Calculations on a Zn-for-In substitution (Zn_In) in bixbyite diindium trioxide (Ia-3) (charge 0, spin 1/2, on the In site with 6 O at a mean 2.19 Å, about C2 symmetry, nucleus: In with 6 O at 2.17 to 2.22 Å, 2.22 Å from the atom with the most spin, mean of 2 alike) with hybrid DFT (HSE06) (remark: a lower, rearranged state exists; the isotropic part lacks core polarization) yield a smallest-magnitude principal component of the indium-115 hyperfine interaction of -67.0 MHz, an intermediate-magnitude principal value of the ¹¹⁵In hyperfine tensor of -67.8 MHz and a largest-magnitude principal value of the ¹¹⁵In hyperfine tensor of -70.1 MHz. Calculations on Li on Zn's site next to a vacancy of O in InGaZnO4 (P2/m) (Ga and Zn ordered in rows, charge 0, spin 1/2, on the O site with 3 In and 1 Zn at a mean 2.12 Å, about Cs symmetry, nucleus: In with 5 O at 2.13 to 2.19 Å, with the most spin) with hybrid DFT (HSE06) (remark: this charge is never the stable one; the isotropic part lacks core polarization) yield a smallest-magnitude principal component of the indium-115 hyperfine interaction of 1301 MHz, an intermediate-magnitude principal value of the ¹¹⁵In hyperfine tensor of 1302 MHz and a largest-magnitude principal value of the ¹¹⁵In hyperfine tensor of 1410 MHz.